Calculated properties

crystal	space group	case	experimental value	functional	remark	result
InAlGa2O6	Cm	V_Ga⁰ center (site 2 of 2), calculated in a cell of 30 atoms	-	PBEsol	-	calculated largest energy gap near the Fermi level 1.997 eV; calculated electronic gap between occupied and empty levels 0.000 eV
WTiO4	P-42_1m	Ti_W⁰ center, calculated in a cell of 24 atoms	-	LAK	-	electronic DOS in a window of about ±0.4 eV centered on the Fermi energy 0.393 states/eV per atom
zirconium germanate (ZrGeO4)	P2_1/c	-	-	PBEsol	-	conduction-band effective mass 0.66 m₀
WMoSi4(100) surface	C2/m	11.7 Å thick film	-	revPBE	-	vacuum work function 4.34 eV
LaLuO3	P3m1	(11-20) surface, 5.6 Å film	-	PBE	-	ionisation energy 3.93 eV
δ′-niobium nitride	-	P_N center, dopant: P, 25%	-	PBE	-	electronic DOS in a window of about ±0.4 eV centered on the Fermi energy 0.398 states/eV per atom
Sc3SbAs2Se3Te6	-	atomically thin sheet	-	WC	doubtful	ionisation energy 5.77 eV
MgPb	C2/m	(100) surface, 16.4 Å film	-	vdW-DF2	doubtful	electronic DOS in a window of about ±0.2 eV centered on the Fermi energy 0.404 states/eV per atom
2H-LiNbS2	P63/mmc	Br substituting for S, 25% Br	-	PW91	-	calculated electronic gap between occupied and empty levels 0.000 eV
diniobium carbide (Nb2C)	P-3m1	-	Nb2C (Co2N type): formation enthalpy = -44.5 kcal/mol (298 K)	PBE	-	ΔHf -0.57 eV/atom
Si2CN4(100) surface	Aea2	11.1 Å thick film	-	PBE0@PBE	-	calculated lowest direct bandgap 5.904 eV
Si3GeSn2	P3m1	-	-	PET-OMAD-S (machine-learned potential)	-	elastic constant C44 29.34 GPa; ν (Hill average) 0.297; Vickers hardness HV from an empirical formula 4.264 GPa; longitudinal sound velocity vl (polycrystalline) 4.696 km s⁻¹; polycrystalline shear wave velocity 2.523 km s⁻¹; ΘD (elastic) 288.4 K